DFT results

Compound, Space group, System, Method, Remark, Result
6R-TaSe2, R3m, "Sb substituting for Se (site 2 of 4), 1 in 16", HSE06+D3(BJ), -, substitution energy E_sub 2.17 eV
MgCu2O3, Pmmn, "F substituting for O (5-fold site), 16.7% F", DFT (LDA), -, DOS near EF (about ±0.4 eV) 0.444 states/eV per atom
Mg4RhNi, P4/mmm, "Va_Rh×, pure-element reservoirs, 24-atom supercell", MACE-MPA-0 (machine-learned potential), -, defect formation enthalpy ΔHf 1.50 eV
ordered In0.8Ga0.2P0.8Sb0.2, Imm2, "(010) surface, d_slab = 4.2 Å", TM, -, calculated lowest direct bandgap 0.688 eV
GaAl2P3, P6_3mc, "Va_Ga×, 36-atom host supercell", DFT (r2SCAN), "doubtful: the moment doesn't fit the electron count, so bands are partly filled on this k-mesh", total spin moment per cell 1.971 μ_B; highest spin moment of any atom 0.316 μ_B
CuAgAu2Ga4O8, C2/m, -, MACE-MPA-0 (machine-learned potential), -, volume 12.3 Å^3/atom
Ge4Si11C, Cm, "Va_Si× (site 5 of 11), pure-element reservoirs, 32-atom supercell", DFT-PBEsol, -, defect formation enthalpy ΔHf 2.54 eV
Y3Zn, Cmmm, -, DFT (r2SCAN), -, θD from elastic constants 253.3 K